Crystal; Space group; System; Method; Remark; Result
Sn4Au2Pd; C2/m; (110) surface, 11.7 Å film; PBEsol; -; theoretical band gap 0.0 eV
LaH2I; P-3m1; nanosheet, 1 layer; rVV10; -; cleavage energy 0.3 J/m2
Sn2MgCa2BaO8; P-3; -; optPBE-vdW; -; volume 15 Å³/atom
YK3B2O6; Pnnm; P_{O} center (site 2 of 2), 1 in 24; r²SCAN; -; "net spin moment of the cell 1 μB; largest spin moment on one atom 0.295 μB"
Zn2CuTi3; P4/mmm; V_{Ti}^{0} center (next to 4 Cu, 4 Ti and 4 Zn), 24-atom cell; r²SCAN; -; "mean outward shift of the defect site's first shell of neighbours -0.048 Å; largest shift of a host atom 0.122 Å"
CuNiTe; P4/nmm; -; PBEsol; -; volume 15 Å³/atom
Zn2NiRh; Fm-3m; (110) surface, 4.1 Å film; PBEsol; -; work function 4.7 eV
CuBSSe; I212121; -; HISS; -; "theoretical widest gap near the Fermi level 2.980 eV; theoretical gap between filled and empty levels 2.980 eV"
FeCo3Ni2; C2/m; -; PET-OMat-S (machine-learned potential); -; formation energy 0.0 eV/atom
WTa3Ca3N7Cl; R3m; far pair; r2SCAN+SOC; doubtful: it includes the strain energy of another functional's geometry; interaction energy of the pair (negative for attraction) 0.011 eV
Sn2Pb3S3TeSe; Cm; -; r²SCAN; doubtful: it includes the strain energy of another functional's geometry; energy of mixing from Pb3Sn2S3Se2 and Pb3Sn2S3Te2 in the R3m structure 5.617 meV/atom
BiSc2Se; C2/m; -; PET-MAD-S 1.6 (machine-learned potential); -; bulk modulus 63 GPa
La12AgAl3; P4/mmm; Ga substituting for Al (site 2 of 2), 1 in 6; HISS; -; density of states within about 0.4 eV of the Fermi level 0.976 states/eV per atom
HfScP2; I4_1/amd; (110) surface, 5.5 Å film; LDA; -; density of states within about 0.2 eV of the Fermi level 0.463 states/eV per atom
NbTi5C2As2; Amm2; -; mBEEF; doubtful: it includes the strain energy of another functional's geometry; energy of mixing from Nb3CAs and Ti3CAs in the Cmcm structure -8.678 meV/atom
W3Ta3C2N4; P3m1; -; PBEsol; -; density of states within about 0.4 eV of the Fermi level 0.177 states/eV per atom
AgHg2AlS4; I-42m; (100) surface, 8.6 Å film; LDA; doubtful: it includes the strain energy of another functional's geometry; surface energy 0.5 J/m2
Zn4Ni2Sc5Y; C2/m; -; PBEsol; -; volume 18 Å³/atom
VNi3; -; (10-10) film, about 8 Å thick, with Pd for the outermost Ni; PBEsol; -; density of states within about 0.2 eV of the Fermi level 0.770 states/eV per atom
Pb7S2Se2Te3; P-1; (100) surface, 8.9 Å film; r²SCAN; -; electron affinity 4.0 eV
Ba3SSe2; C2/c; Sb_{S} center, 1 in 6; r2SCAN+rVV10; -; "theoretical widest gap near the Fermi level 0.997 eV; theoretical gap between filled and empty levels 0.217 eV"
SnCdCu2STe3; Cm; As_{Te} center (site 2 of 2), 1 in 12; r²SCAN; -; substitution energy 0.7 eV
MoTaGe2Si2; Amm2; -; LDA; -; density of states within about 0.4 eV of the Fermi level 0.293 states/eV per atom
AlRh3; P4/mbm; Rh_{Al}^{0} center, 32-atom cell, Al-rich; r²SCAN; -; formation energy 3.4 eV